When H⁺ fragment ion production via e⁻ + CHFI2 → CFI2 + H⁺ + 2e⁻ in the gas phase is calculated with B2GP-PLYP-D3(BJ)//ωB97X-D3(BJ) (remark: this method's mean absolute error is over its lab check's limit), the thermochemical threshold energy at 0 K is 17.50 eV. When surface-bound CH3C(O)CHCCH2 on PtSi (011) in the b < a < c axis setting, Si-terminated is calculated with RPBE//rev-vdW-DF2 (remark: the same calculation in rev-vdW-DF2 missed its lab check on binding energies), the harmonic free energy of adsorption at 10 Pa (200 °C) is -0.67 eV, the harmonic free energy of adsorption at 10 Pa (300 °C) is -0.35 eV and the harmonic free energy of adsorption at 10 Pa (400 °C) is -0.03 eV. We ran rev-vdW-DF2//r2SCAN+rVV10 on the reaction O-H* + Ru(PhEt)(Et-chd) → O-Ru(PhEt)(Et-chd·H)* (Ru(PhEt)(Et-chd) = (1-ethyl-1,4-cyclohexadiene)(ethylbenzene)ruthenium) at a full inhibitor layer of bis(dimethylamino)dimethylsilane (bound by SiMe2(NMe2)2 + H* → SiC4H12N* + C2H7N; 2.1 per nm²), less one molecule per cell, on amorphous SiO2 surface with an OH density of 4.1 nm⁻² (1.45 nm² cell) (remark: not checked against measurements; a spectator ligand has slipped on or left its metal; one patch of a glass that a learned potential made; the reference layer relaxed to a lower form; the slab has a lower form) and found that its transition-state energy (relative to the separated reactants) is 0.94 eV, its activation barrier (from the adsorbed state) is 1.91 eV and its shift of the transition-state energy by the inhibitor (inhibited less uninhibited surface, each at its best site) is 1.58 eV. When the aqueous conversion of [Pb(C6H5N3)(H2O)4]²⁺ (roughly square pyramidal, singlet, ligand bound by 1 ring N, protonated at ring N) to [Pb(C6H5N3)(H2O)3]²⁺ (seesaw, singlet, ligand bound by 1 ring N, protonated at ring N) (balanced by liquid water; ligand, in any protonation state: benzotriazole) is calculated with r2SCAN-D4/SMD//B3LYP-D4 with no outer waters (remark: not checked against measurements), the standard Gibbs energy change at 25 °C is 2.8 kJ/mol. We ran DD-PBE0 on HSE06 geometries on Zn on Ga's site next to Zn on Ga's site in InGaZnO4 [P2/m] (Ga and Zn ordered in rows, charge +1, spin 3/2, about Cs symmetry, nucleus: Ga with 5 O at 1.84 to 2.15 Å, 3.97 Å from the atom with the most spin, mean of 2 alike) (remark: the sign means little, as η is near 1) and found that its quadrupole coupling eQVzz/h of ⁶⁹Ga is -19.0 MHz. We ran r2SCAN+rVV10 on a substrate-free HfO2 film with a thickness of 8 cation layers, cut parallel to the (001) plane of the polar Pca21 crystal (polar axis c, 1×2 cell, with 1 × (O²⁻ added on the positive face and O²⁻ taken off on the negative face) per 52 Å² cell) (remark: not checked against measurements; the k-mesh can miss a band edge) and found that its ionisation energy (polarization's positive face) is 7.35 eV, its ionisation energy (polarization's negative face) is 7.36 eV, its electron affinity (polarization's positive face) is 3.38 eV, its electron affinity (polarization's negative face) is 3.38 eV and its computed band gap (counting any surface states) is 3.98 eV. We ran PBEsol on Dy-doped monoclinic ZrO2 (P21/c) with Dy on 18.8% of cation sites and charge-compensating vacancies on 4.69% of O sites (stress-free, one quasi-random Zr26Dy6O61 cell) (remark: not checked against measurements; the polar phase is strongly distorted; a more distorted form of the stress-free polar phase is lower) and found that its energy relative to the polar Pca21 phase is -21.6 meV per formula unit. When the reaction TiCl4 → TiCl3* + Cl* at a full inhibitor layer of acetylacetone (enol) (bound by Hacac → C5H7O2* + ½ H2; 2.5 per nm²) on bare Ru(0001) (1.57 nm² cell) is calculated with rev-vdW-DF2//r2SCAN+rVV10 (remark: not checked against measurements; other bonds change too; the inhibitors move aside, over an unknown barrier), the reaction energy (from the separated reactants to the adsorbed products) is -0.94 eV. We ran PBEsol ΔSCF on r2SCAN geometries on a substitutional As impurity in Si (charge +1, atom: Si with 3 Si at 2.36 Å and 1 As at 2.42 Å, 2.4 Å from the defect) (remark: such values missed their lab check; one k-point can split like atoms by about 0.3 eV; the frozen core may make Si's shifts 10 to 20% too large) and found that its core-level Si 2p binding-energy shift (relative to the perfect crystal) is 0.73 eV. When the wet-etch step in which HF in water breaks the Si-O bond of the SiO2 cluster model Si(OH)3-OSiH3 (3 further explicit waters, etchant at 1 mol/L, associative path) is calculated with ωB97M-V/C-PCM//B3LYP-D4 (remark: this method missed its lab check), the Gibbs energy barrier at 25 °C (largest rise from the reactants or any minimum reached first) is 67.5 kJ/mol and the log10 of the Eyring rate per bond in s⁻¹ (25 °C, 1 mol/L of etchant) is 1.0. We ran RPBE on a substitutional Ru impurity in Nb (remark: the same calculation in PBEsol missed its lab check) and found that its isotropic principal value of the elastic dipole (positive if it expands the crystal) is -5.7 eV. We ran transition-state theory on rev-vdW-DF2//r2SCAN+rVV10 (no better than guessing on published processes) on the initial uptake of dicarbonyl(cyclopentadienyl)(ethyl)ruthenium after the inhibitor acetylacetone (enol) (100 Pa; a layer with a one-molecule gap in each cell wherever it stays) on pristine Ru(0001) compared to a-SiO2 with a surface OH density of 4.1 per nm² (precursor at 10 Pa) (remark: this method missed its lab check on sticking probabilities; first steps on ideal surfaces, not a film's selectivity; one patch of a glass that a learned potential made; the slab has a lower form; this approach missed its lab check on selectivity; uptake on Ru(0001) may be too high; uptake on SiO2 is rough) and found that its log10 of the uptake rate on Ru(0001) over that on SiO2 (150 °C) is 4.8, its log10 of the uptake rate on Ru(0001) over that on SiO2 (250 °C) is 3.6 and its log10 of the uptake rate on Ru(0001) over that on SiO2 (350 °C) is 2.7. We ran PBEsol ΔSCF on r2SCAN+rVV10 geometries on a C atom (in C4H12NSi; bonded to 3 H and C; one of 2 alike) of the adsorbed product of the step O-H* + SiH2(NEt2)2 → O-SiH2(NEt2)* + HNEt2 on surface-hydroxylated (0001) α-Al2O3 (areal density of bridging OH = 15.3 nm⁻²) (coverage 0.73 per nm²) (remark: its lab check passed, but had no case like this; the product may have lower forms) and found that its core-level C 1s binding energy (from the vacuum level of the adsorbate-free surface, calibrated to one measured line) is 289.37 eV. We ran transition-state theory with Eckart tunneling on ωB97M-V//ωB97X-D3(BJ) on the gas-phase reaction Si(CH3)3(NHSi(CH3)3) + HOSiH2OSiH2OH → Si(CH3)3(OSiH2OSiH2OH) + Si(CH3)3(NH2) (second reactant: a molecular model of a pair of neighbouring silanols; surface modeled: silica) (remark: not checked against measurements; a proton relay through the neighboring OH wasn't searched, and can be far lower) and found that its log10 of the reaction probability per collision (100 °C, high-pressure limit) is -16.0, its log10 of the reaction probability per collision (200 °C, high-pressure limit) is -14.5, its log10 of the reaction probability per collision (300 °C, high-pressure limit) is -13.5 and its log10 of the reaction probability per collision (400 °C, high-pressure limit) is -12.8. We ran optB88-vdW//rev-vdW-DF2 on the reaction PH* → H* + P* on Ru/Si-terminated CsCl-type RuSi(110) (remark: the same calculation in rev-vdW-DF2 missed its lab check) and found that its activation barrier from the adsorbed reactant is 0.02 eV. When a substrate-free Hf0.5Zr0.5O2 film with a thickness of 6 cation layers, cut parallel to the (001) plane of the polar Pca21 crystal (polar axis c, Hf and Zr in alternate planes, 1×2 cell, with 2 × (OH⁻ added on the positive face and H⁺ added on the negative face), doped with 2 N for O and 1 O vacancy per 53 Å² cell, dopants in the outermost cation layer at the polarization's negative face) is calculated with r2SCAN+rVV10 (remark: not checked against measurements; includes a lasting rearrangement of the host), the solution energy (taking up NH3 and giving off H2O) is 2.036 eV per N.